Computed values

In substituting for Ru in amorphous Ru50Ti50, mean over sites by r²SCAN (remark: not checked against measurements; a learned potential made the glass; sites were chosen for an easy hop of the host's atom) -> Eb(solute–V_Ru), neighbouring pair, positive for attraction 0.17 eV
B substituting for Ru in amorphous Ru72B28, mean over sites by PBEsol on r²SCAN geometries (remark: not checked against measurements; a learned potential made the glass; some hops differ from the host atom's; only 2 sites gave a value; sites were chosen for an easy hop of the host's atom) -> Eb(solute–V_Ru), neighbouring pair, positive for attraction 0.05 eV